At the r2SCAN meta-GGA level, CNb (space group P6_3/mmc) shows a Nb d-band centre (occupied states only) of -3.85 eV.